| Crystal | System | Functional | Remark | √(C$_{33}$^D/ρ) [km s⁻¹] |
|---|---|---|---|---|
| Be,O-codoped wurtzite AlN with 4.17% of the cation sites occupied by Be and 4.17% of the anion sites by O | fully relaxed Al$_{46}$Be$_2$N$_{46}$O$_2$ supercell, one special quasi-random structure | LDA | - | 10.97 |
| wurtzite AlN with Hf on 18.8% of the cation sites and compensating vacancies on 6.25% of the cation sites | stress-free, one quasi-random Al36Hf9N48 cell | r2SCAN+rVV10 | - | 7.57 |
| Ga-substituted wurtzite Al$_{0.75}$Sc$_{0.25}$N (50% cation-site substitution) | fully relaxed Ga$_{24}$Sc$_{12}$Al$_{12}$N$_{48}$ supercell, one special quasi-random structure | LDA | - | 7.77 |
| wurtzite Al0.83Sc0.17N with Gd on 8.33% of the cation sites | stress-free, one quasi-random Al36Sc8Gd4N48 cell | r2SCAN | - | 8.62 |
| Dy-substituted wurtzite AlN (25% cation-site substitution) | fully relaxed Al$_{36}$Dy$_{12}$N$_{48}$ supercell, one special quasi-random structure | r2SCAN | - | 7.57 |
| Be and Si co-doped wurtzite AlN (4.17% and 4.17% of cation sites, respectively) | fully relaxed Al$_{44}$Be$_2$Si$_2$N$_{48}$ supercell, one special quasi-random structure | PBEsol | - | 10.86 |
| wurtzite Al0.67Sc0.33N with P on 2.08% of the anion sites | stress-free, one quasi-random Al32Sc16PN47 cell | LDA | - | 8.58 |
| selenium-substituted ZnO in the wurtzite structure at an anion-site concentration of 2.08% | Zn$_{48}$O$_{47}$Se cell at its equilibrium lattice parameters | LDA | not checked against measurements | 6.50 |
| Ca and Si co-doped wurtzite AlN (8.33% and 8.33% of cation sites, respectively) | fully relaxed Al$_{40}$Ca$_4$Si$_4$N$_{48}$ supercell, one special quasi-random structure | r2SCAN+rVV10 | - | 10.50 |
| B-substituted wurtzite Al$_{0.67}$Sc$_{0.33}$N (8.33% cation-site substitution) | (0001) epitaxial film, -3% biaxial strain, alloy modeled by one Al$_{28}$Sc$_{16}$B$_4$N$_{48}$ SQS | PBEsol | not checked against measurements | 8.44 |
| Y-substituted wurtzite Al$_{0.75}$Sc$_{0.25}$N (8.33% cation-site substitution) | (0001) epitaxial film, -3% biaxial strain, alloy modeled by one Al$_{32}$Sc$_{12}$Y$_4$N$_{48}$ SQS | LDA | not checked against measurements | 8.90 |
| wurtzite GaN with In on 16.7% of the cation sites | (0001) film at +3% biaxial strain, one quasi-random Ga40In8N48 cell | r2SCAN | not checked against measurements | 7.23 |
| wurtzite-type Al$_{0.67}$Sc$_{0.33}$N containing O at 6.25% of anion sites and charge-balancing cation vacancies at 2.08% of cation sites | fully relaxed Al$_{31}$Sc$_{16}$N$_{45}$O$_3$ supercell, one special quasi-random structure | PBEsol | - | 8.35 |
| wurtzite AlN with Ca on 8.33% of the cation sites and Si on 8.33% of the cation sites | (0001) film at -1% biaxial strain, one quasi-random Al40Ca4Si4N48 cell | LDA | not checked against measurements | 10.50 |
| Ca-substituted wurtzite ZnO (8.33% cation-site substitution) | (0001) epitaxial film, +3% biaxial strain, alloy modeled by one Zn$_{44}$Ca$_4$O$_{48}$ SQS | PBEsol | not checked against measurements | 5.67 |
| wurtzite GaN with Mg on 4.17% of the cation sites and Ge on 4.17% of the cation sites | stress-free, one quasi-random Ga44Mg2Ge2N48 cell | PBEsol | not checked against measurements | 7.94 |